ordered Ba$_{0.5}$Sr$_{0.5}$Ag$_2$SnS$_2$Se$_2$ (P2, No. 3)
functional: HSE
mean distance from Ba to its 8 nearest neighbours: 3.415 Å
mean distance from Sr to its 8 nearest neighbours: 3.323 Å

ordered Ba$_{1.5}$Sr$_{0.5}$CuSi$_2$O$_7$ (Cm, No. 8)
functional: HSE
mean distance from Ba to its 8 nearest neighbours: 2.811 Å
mean distance from Sr to its 8 nearest neighbours: 2.700 Å